First-principles data

With r2SCAN+rVV10, we obtain for orthorhombic Sr3Al2P4 [Pnnm] a bulk elastic modulus of 54 GPa.
With r2SCAN+rVV10, we obtain for Fr2Sb3 [Fmmm] a mean atomic volume of 49.3 A^3/atom.
With r2SCAN meta-GGA, we obtain for LiYbNb2O6F [I-4m2] a ⟨V_Bader⟩(Li) of 3.7 Å^3, a ⟨V_Bader⟩(Yb) of 13.4 Å^3, a ⟨V_Bader⟩(Nb) of 9.8 Å^3, a ⟨V_Bader⟩(O) of 16.2 Å^3 and a ⟨V_Bader⟩(F) of 10.2 Å^3.
With r2SCAN meta-GGA, we obtain for rhombohedral LaPdCuGa [R3m] an imaginary dielectric function ε_2 (interband only) at 0.5 eV of 93, an imaginary dielectric function ε_2 (interband only) at 0.75 eV of 38, an imaginary dielectric function ε_2 (interband only) at 1 eV of 19, an imaginary dielectric function ε_2 (interband only) at 1.25 eV of 23, an imaginary dielectric function ε_2 (interband only) at 1.5 eV of 21 and an imaginary dielectric function ε_2 (interband only) at 2 eV of 10.
With r2SCAN meta-GGA, we obtain for orthorhombic CoIr [Pmmn] a mean interband ε″ (800–2500 nm) of 52.
With r2SCAN+U+rVV10, we obtain for monoclinic C2H6MnO6 [P2_1/c] an electron band mass of 6.90 m₀.
With r2SCAN meta-GGA, we obtain for orthorhombic AgInGaSn [Pmm2] a heat of formation of 0.06 eV atom⁻¹.
With r2SCAN meta-GGA, we obtain for La2FeGe2 [C2/m] an elastic stiffness constant C44 of 46.3 GPa, an elastic stiffness constant C55 of 30.6 GPa, an elastic stiffness constant C66 of 45.5 GPa, an elastic stiffness constant C15 of -8.1 GPa, an elastic stiffness constant C25 of 3.6 GPa and an elastic stiffness constant C35 of 6.5 GPa.
Calculations on Rb2InGaF6 [R-3] with r2SCAN shifted to the HSE06 gap yield a refractive index at 589 nm (E ⊥ c) of 1.65 and an index of refraction along c at a wavelength of 589 nm of 1.67.
With r2SCAN shifted to the HSE06 gap, we obtain for triclinic RbHg2ScF8 [P-1] a zero-frequency electronic refractive index of 1.57, an ε_inf of 2.45, a refractive index at a wavelength of 589 nm of 1.58, a long-wavelength refractive-index anisotropy of 0.092, a birefringence Δn at 589 nm of 0.098 and a V-number of 49.
With r2SCAN meta-GGA, we obtain for tetragonal CoNi2AuN [P4/mmm] an unscreened plasma energy of the conduction electrons of 3.55 eV, a minimum Drude plasma frequency over polarization directions of 3.13 eV, an opaque-surface solar absorptance α_sol of 48 %, a light transmittance τ_v of a 10 nm layer of 31 %, a hyperbolic bandwidth of 0.00 eV and a mean interband ε″ (800–2500 nm) of 27.
With r2SCAN meta-GGA, we obtain for monoclinic Sr3PtAu3 [C2/m] a DOS at E_F with SOC of 0.39 per eV per atom.
Calculations on tetragonal Ra3OsO6 [I4/m] with HSE06 hybrid DFT yield a calculated band gap of 1.01 eV.
With r2SCAN+U, we obtain for K2CoP4O12 [Cc] a bulk modulus divided by modulus of rigidity of 1.55, a longitudinal speed of sound of 5.08 km s⁻¹, a transverse speed of sound of 2.99 km s⁻¹, an average speed of sound of 3.31 km s⁻¹, a Θ_D of 412 K and a minimum lattice contribution to the thermal conductivity of 1.1 W/mK.
Calculations on monoclinic Sr2PdCu2 [C2/c] with r2SCAN meta-GGA yield an unscreened plasma energy of the conduction electrons of 3.18 eV, a minimum Drude plasma frequency over polarization directions of 2.65 eV, a first (lowest) plasmon energy of 6.75 eV, a plasmonic FOM (−Re ε/Im ε) at 633 nm of 0.32, an opaque-surface solar absorptance α_sol of 43 % and a light transmittance τ_v of a 10 nm layer of 41 %.
Calculations on La5CuBi3 [P63/mcm] with r2SCAN+rVV10 yield a heat of formation of -0.90 eV atom⁻¹.
With r2SCAN shifted to the HSE06 gap, we obtain for tetragonal RbGe [I4_1/acd] a zero-frequency electronic refractive index of 2.80, an ε_inf of 7.81, a refractive index at a wavelength of 589 nm of 3.72, a long-wavelength refractive-index anisotropy of 0.018, a birefringence Δn at 589 nm of 0.024 and a direct absorption edge (α = 1 μm⁻¹) of 1.79 eV.
With r2SCAN+rVV10, we obtain for trigonal Ba3Te2Se [P-3m1] a heat of formation of -2.20 eV atom⁻¹.
With r2SCAN+rVV10, we obtain for the 121Sb Mössbauer spectrum of rhombohedral Y8AuSb3Te4 [R-3m] a chemical isomer shift of antimony with respect to InSb of 1.62 mm/s, a Sb quadrupole coupling constant of -0.74 mm/s, an electric field gradient V_zz at Sb of 1.68 ×10²¹ V/m² and a η of the EFG at Sb of 0.03.
With HSE06 hybrid DFT, we obtain for rhombohedral K2TlRhBr6 [R-3] a calculated band gap of 2.33 eV.
Calculations on MnAu3 [P4/mmm] with r2SCAN meta-GGA yield a Mn 3d orbital occupancy per atom of 5.5, a DOS-weighted average of E − E_F over occupied Mn 3d states of -3.51 eV, an Au 5d orbital occupancy per atom of 9.7 and a DOS-weighted average of E − E_F over occupied Au 5d states of -4.66 eV.
Calculations on tetragonal La2Pd3PtSn4 [P-4m2] with r2SCAN meta-GGA yield a hyperbolic bandwidth of 0.00 eV and a mean interband ε″ (800–2500 nm) of 27.
With r2SCAN meta-GGA, we obtain for triclinic Ni8Rh6Pt [P-1] a NN Ni–Rh separation of 2.50 Å, a nearest-neighbour spacing d(Rh–Rh) of 2.55 Å and a NN Ni–Pt separation of 2.60 Å.
Calculations on rhombohedral In2Ga3 [R-3m] with r2SCAN meta-GGA yield a reflectance (λ = 450 nm) of 91 %, a reflectance (λ = 550 nm) of 91 %, a reflectance (λ = 633 nm) of 90 % and a reflectance (λ = 650 nm) of 90 %.
Calculations on orthorhombic Ti2Pd2Pt [Cmcm] with r2SCAN meta-GGA yield a mean Bader charge on titanium atoms of 1.56 e, a mean Bader charge on palladium atoms of -0.79 e and a mean Bader charge on platinum atoms of -1.54 e.
With r2SCAN meta-GGA, we obtain for orthorhombic ScIrSi [Pnma] (remark: metallic, and in good metals electrons carry most of the heat) an electronic heat conductivity λ_e at 300 K by the Wiedemann–Franz–Lorenz law of 9.8 W/mK, a bulk modulus divided by modulus of rigidity of 1.84, a longitudinal speed of sound of 5.81 km s⁻¹, a transverse speed of sound of 3.26 km s⁻¹, an average speed of sound of 3.63 km s⁻¹, a Θ_D of 430 K and a minimum lattice contribution to the thermal conductivity of 1.1 W/mK.
Calculations on rhombohedral CsK(BF4)2 [R-3m] with r2SCAN meta-GGA yield a NN B–F separation of 1.40 Å, a NN K–F separation of 2.66 Å and a NN Cs–F separation of 3.23 Å.
With r2SCAN+U+rVV10 shifted to the HSE06 gap, we obtain for Ti3BrCl7 [P1] a calculated E_onset − E_g of 0.02 eV, a direct absorption edge (α = 10 μm⁻¹) of 1.55 eV, an α_dir(589 nm) of 1.2 per μm and a theoretical maximum power conversion efficiency of a 0.5 μm thick solar cell from direct absorption of 23.0 %.
Calculations on monoclinic YNi3CuAl [P2/m] with r2SCAN meta-GGA yield a mean atomic volume of 14.1 A^3/atom.
Calculations on rhombohedral Ca4IrO6 [R-3c] with HSE06 hybrid DFT yield an electron effective mass along the lightest direction of 3.1 m₀, a conduction-band effective mass along the heaviest axis of 4.4 m₀, an electron density-of-states effective mass of 3.5 m₀, an effective density of states at the conduction band edge at 300 K of 1.6e+20 per cm³, a hole mass of 2.4 m₀ and a minimum hole effective mass over all directions of 2.1 m₀.
With r2SCAN meta-GGA, we obtain for cubic Rh2MnGa [Fm-3m] a mean atomic volume of 13.7 A^3/atom.
With r2SCAN+SOC, we obtain for monoclinic Sn2O(C4O4)·H2O [C2/m] a spin splitting of the valence band of 0.00 meV, a valence-band spin-splitting strength α_v of 0.00 eV Å, a conduction-electron spin splitting of 0.00 meV and a spin-splitting strength α in the conduction band of 0.00 eV Å.